Compound, Symmetry, Case, Method, Remark, Result
AlSb, F-43m, Si on Sb's site, DD-RSH-CAM, this method missed its lab check, highest stable defect charge state 0.00 e; lowest stable defect charge state -1 e
cubic GaP, -, C_Ga, HSE06, this method missed its lab check, highest stable defect charge state 1 e; lowest stable defect charge state -1 e
alpha-GeTe, "R3m, rhombohedral", K_Ge, DD-RSH-CAM, this method missed its lab check, highest stable defect charge state 0.00 e; lowest stable defect charge state -1 e
monoclinic GaAl7N8, "Cm, monoclinic", "Co_Al, atomically ordered alloy, substitution at the 2a Wyckoff site, 4 neighbouring N atoms, average site–N distance 1.90 Å", r2SCAN with HSE06 band edges, this method missed its lab check, highest stable defect charge state 2 e; lowest stable defect charge state -1 e
cubic CaF2, "Fm-3m, cubic", Cl_i, HSE06, a lower state may be missing; this method missed its lab check, highest stable defect charge state 1 e; lowest stable defect charge state -1 e
m-ZrO2, -, Pt_i, r2SCAN with HSE06 band edges, a lower state may be missing; a further charge may be stable, highest stable defect charge state 3 e; lowest stable defect charge state 0.00 e
wurtzite CdS, "P63mc, hexagonal", Cl_S, HSE06, this method missed its lab check, highest stable defect charge state 1 e; lowest stable defect charge state 0.00 e
Nb on Mo's site beside N on S's site in free-standing monolayer 2H-MoS2, -, -, dielectric-dependent range-separated hybrid r2SCAN, -, most positive thermodynamically stable charge 1 e; lowest thermodynamically stable charge state -2 e
zinc-blende BP, "F-43m, cubic", Mg_B, r2SCAN with HSE06 band edges, a further charge may be stable; this method missed its lab check, highest stable defect charge state 0.00 e; lowest stable defect charge state -1 e
wurtzite InN, -, Na_i, DD-RSH-CAM, a lower state may be missing; this method missed its lab check, highest stable defect charge state 1 e; lowest stable defect charge state 0.00 e
4H-SiC, -, "Mn_Si, lattice site of multiplicity 2 and Wyckoff letter a, bonded to 4 C, bond lengths averaging 1.88 Å", HSE06, this method missed its lab check, highest stable defect charge state 1 e; lowest stable defect charge state -2 e
monoclinic InAl7N8, "Cm, monoclinic", "Ti_i, chemically ordered alloy", DD-RSH-CAM, a lower state may be missing; a further charge may be stable; this method missed its lab check, highest stable defect charge state 4 e; lowest stable defect charge state 0.00 e
CuAu-ordered GaAlAs2, P-4m2, "Ru on Ga's site, an ordered alloy", HSE06, -, highest stable defect charge state 1 e
cubic Y2O3, Ia-3, "W on Y's site, on the 8a site with 6 O neighbours at a mean 2.28 Å", DD-RSH-CAM, -, highest stable defect charge state 3 e
2H-WSe2, -, Sn_Se, r2SCAN+rVV10 with HSE06 band edges, a charge may not be stable, highest stable defect charge state 1 e
monoclinic Al7BN8, "Cm, monoclinic", "Zn_Al, chemically ordered alloy, 4b site, 4 N neighbors, mean bond length 1.90 Å", r2SCAN with HSE06 band edges, a charge may not be stable; a further charge may be stable; this method missed its lab check, highest stable defect charge state 3 e
cubic SrTiO3, "Pm-3m, cubic", Li_Sr, HSE06, not checked against measurements, highest stable defect charge state 1 e; lowest stable defect charge state -1 e
alpha-Ga2O3, "R-3c, rhombohedral", N_i, HSE06, a lower state may be missing; a further charge may be stable; this method missed its lab check, highest stable defect charge state 5 e; lowest stable defect charge state -1 e
zinc-blende GeSi, -, Cr_Si, r2SCAN with HSE06 band edges, a further charge may be stable; this method missed its lab check, highest stable defect charge state 0.00 e; lowest stable defect charge state -1 e
β-Si3N4, -, Au_i, DD-RSH-CAM, a lower state may be missing; a charge may not be stable; the carriers may be the host's own; this method missed its lab check, highest stable defect charge state 2 e
BN, F-43m, Na on B's site, r2SCAN with HSE06 band edges, a further charge may be stable, highest stable defect charge state 0.00 e; lowest stable defect charge state -2 e
β-MoSi2, "P6222, hexagonal", Sb_Si, HSE06, a further charge may be stable; this method missed its lab check, highest stable defect charge state 1 e; lowest stable defect charge state 0.00 e
α-quartz SiO2, P3221, Zr on Si's site, r2SCAN with HSE06 band edges, a further charge may be stable, highest stable defect charge state 1 e
zinc-blende GaAs, F-43m, Re on Ga's site, DD-RSH-CAM, -, highest stable defect charge state 1 e